{"formula": "Ni15O16", "sg": "C2/m", "xc": "r2SCAN meta-GGA", "formation energy [eV atom⁻¹]": -1.1}
{"formula": "CaMn5I12", "sg": "C2/m", "xc": "r2SCAN+U+rVV10", "cell volume per atom [Å^3/atom]": 35}
{"formula": "Cu2Ga2TeS3", "sg": "C2", "xc": "HSE06 hybrid DFT", "calculated lowest direct bandgap [eV]": 1.80, "calculated band gap with SOC [eV]": 1.76}
{"formula": "Y2AuGe", "sg": "Amm2", "xc": "DFT (PBEsol)", "net spin moment [μ_B/atom]": 0.0}
{"formula": "PbAl2Ge2O8", "sg": "P2_1/c", "xc": "HSE06 hybrid DFT", "calculated band gap [eV]": 5.7}
{"formula": "Hf4AuC2N(0001) slab", "sg": "R-3m", "xc": "r2SCAN meta-GGA", "surface energy σ [J m-2]": 1.8}
{"formula": "Ga2SnO4", "sg": "Ama2", "case": "O vacancy (VO)", "xc": "the study of a defect (r2SCAN, against HSE06's band edges)", "E_f(defect) at EF = (EV + EC)/2 for the most favorable chemical potentials [eV]": 0.81}
{"formula": "silver bismuth tungstate", "sg": "C2/m", "xc": "HSE06 hybrid DFT", "net spin moment [μ_B/atom]": 0.0}
{"formula": "K3Tl(TeO3)2", "sg": "P3", "xc": "r2SCAN+rVV10", "formation energy [eV atom⁻¹]": -1.5}
{"formula": "Ca3Pd4P4", "sg": "Pmmm", "xc": "r2SCAN meta-GGA", "density [g/cm³]": 5.54, "E_hull (compound itself excluded from the hull) [meV atom⁻¹]": -4, "cohesive energy per atom [eV atom⁻¹]": 4.35, "DOS at EF [per eV per atom]": 0.29}
{"formula": "Zr15RhSi16", "sg": "C2", "xc": "r2SCAN meta-GGA", "calculated band gap [eV]": 0.0}
{"formula": "cubic antiperovskite Sr3AsN", "xc": "r2SCAN+rVV10", "shear elastic modulus [GPa]": 44, "Young's modulus E [GPa]": 103}
{"formula": "NiRhP", "sg": "P4/nmm", "xc": "r2SCAN meta-GGA", "formation energy [eV atom⁻¹]": -0.7}
{"formula": "CuSeO3", "sg": "P-1", "xc": "r2SCAN meta-GGA", "K0 [GPa]": 25}
{"formula": "corundum-type Mg4Nb2O9", "case": "Al in an interstitial position (Al_i)", "xc": "r2SCAN, against HSE06's band edges", "donor depth below Ec [eV]": 0.99, "acceptor ionization energy [eV]": 4.51, "energy separation between the deepest defect level and the nearest band edge [eV]": 1.39}
{"formula": "NbV3O8", "sg": "Cm", "xc": "HSE06 hybrid DFT", "maximum atomic magnetic moment μ_max [Bohr magnetons]": 1.44, "saturation magnetisation μ_0M_s [T]": 0.00, "energetic preference for ferromagnetism over the lowest-lying alternative ordering [meV per magnetic atom]": -8}
{"formula": "MgMnTe2", "sg": "P-4m2", "case": "gap: HSE06, wavelength: 589, thickness: 500", "xc": "r2SCAN+rVV10 with independent particles and HSE06's gap", "spread of the absorption onset energy E_onset between polarisations [eV]": 0.12, "linear absorption coefficient at a wavelength of 589 nm [per μm]": 0.00, "photovoltaic efficiency limit for an absorber thickness of 500 nm [%]": 2.4, "electronic contribution to the relative permittivity at the independent-particle level": 5.63, "Abbe value": 10.2}
{"formula": "CoN", "sg": "F-43m", "case": "(111) surface, no spin", "xc": "r2SCAN meta-GGA", "surface energy σ [J m-2]": 1.3}
{"formula": "orthorhombic platinum monogermanide", "case": "species: O2", "xc": "r2SCAN meta-GGA", "energy liberated on incorporation of O2 [eV per molecule]": 4.85, "gravimetric O2 uptake in the first step [%]": 6.0}
{"formula": "HfAuGa", "sg": "P-6m2", "xc": "r2SCAN meta-GGA", "net spin moment [μ_B/atom]": 0.0}
{"formula": "sodium hydrosulfide", "sg": "P2_1/m", "xc": "derived from HSE06, and from the study of self-trapping (r2SCAN+rVV10, with the carrier's self-interaction removed), with any spin-orbit correction", "calculated band gap (including any spin-orbit correction) minus the self-trapped hole level depth [eV]": 2.52}
{"formula": "Ba7ZnSn12O32", "sg": "Cm", "xc": "r2SCANh", "cell volume per atom [Å^3/atom]": 16}
{"formula": "Gd2AgIn3", "sg": "Pmm2", "case": "(012) surface", "xc": "r2SCAN meta-GGA", "surface energy σ [J m-2]": 1.0}
{"formula": "In7GaSe20", "sg": "Cm", "xc": "HSE06 hybrid DFT", "calculated band gap with SOC [eV]": 1.69}
{"formula": "wittichenite-type Cu3SbS3", "xc": "r2SCAN meta-GGA", "K0 [GPa]": 46}
{"formula": "HgCd3Se4", "sg": "P-43m", "xc": "r2SCAN+rVV10", "K0 [GPa]": 54}
{"formula": "Mg4Hf12ON15", "sg": "I4/mmm", "case": "NM calculation", "xc": "r2SCAN meta-GGA", "cell volume per atom [Å^3/atom]": 11}
{"formula": "YNiSn", "sg": "Pnma", "xc": "r2SCAN meta-GGA", "density [g/cm³]": 7.27, "E_hull (compound itself excluded from the hull) [meV atom⁻¹]": -40, "cohesive energy per atom [eV atom⁻¹]": 4.70, "DOS at EF [per eV per atom]": 0.52}
{"formula": "K3U4O12", "sg": "Im-3m", "xc": "r2SCAN+rVV10", "cell volume per atom [Å^3/atom]": 16}
{"formula": "double perovskite barium magnesium tungstate", "sg": "Fm-3m", "xc": "an optimally tuned hybrid (PBE-based, with a spin-orbit correction)", "calculated optimally tuned hybrid-functional separation between the lowest direct gap and the fundamental gap [eV]": 0.06}
{"formula": "LaNbSi3", "sg": "P63/mmc", "xc": "r2SCAN meta-GGA", "mean energy for a set of vacant lattice sites [eV]": 2.10}
{"formula": "LaAu3Sn2", "sg": "P6/mmm", "xc": "r2SCAN meta-GGA", "density [g/cm³]": 11.45, "E_hull (compound itself excluded from the hull) [meV atom⁻¹]": 231, "cohesive energy per atom [eV atom⁻¹]": 3.80, "DOS at EF [per eV per atom]": 0.50}